Calculations on the (10-11) surface of CoNi3As8 in R-3 with the study of adsorption in HSE06 (starting from r2SCAN's structures) (remark: on one of two sides that nearly tie) yield an adsorption energy of Cl by HSE06 of -0.65 eV.
With the study of adsorption in HSE06 (starting from r2SCAN's structures), we obtain for the (111) surface of NiBeP in F-43m an adsorption energy of Cl by HSE06 of -1.15 eV, an adsorption energy of OH by HSE06 of -0.63 eV and an adsorption energy of Cl less that of OH by HSE06 of -0.52 eV.